Computed values

Ti5Ta3C4 (space group R3m, #160), scandium incorporated on the titanium sublattice (Sc_{Ti}) (site 1 of 3), sublattice concentration 1/20 | r2SCAN+SOC | density of states within about 0.4 eV of the Fermi level: 0.580 states/eV per atom